DFT results

- SiC (silicon carbide) (P6₃mc, No. 186), B4 structure, tensile axis ∥ [0001], uniaxial stress state: DFT-PBEsol (remark: the same calculation in r2SCAN missed its lab check) ideal tensile strength σ_ideal at the first Cauchy stress maximum 48.2 GPa